Calculated properties

Formula; Symmetry; Theory; Calculated energy gap [eV]
CsRb2Ag3As2; R-3m; HSE06; 1.96